{"formula": "trifluoroacetylacetone (enol) adsorbed on TiN(111), with a full layer of NH in the places of the next N", "case": "coverage 1.08 per nm², intact", "xc": "rev-vdW-DF2", "remark": "not checked against measurements; an idealized termination", "adsorption energy (negative if bound) [eV]": -0.62}
{"formula": "Co(CO)3(NO)(ads) on CoSi(100) with Co/Si termination", "xc": "r2SCAN+rVV10//rev-vdW-DF2", "remark": "the same calculation in rev-vdW-DF2 missed its lab check; a pose with a barely broken bond is lower; some starts fell apart, so it may be short-lived; the slab's lower magnetic state isn't used", "adsorption energy (negative if bound) [eV]": -2.33, "formation energy (against Co(s), CH4(g), H2O(g), NH3(g) and H2(g)) [eV]": 7.72}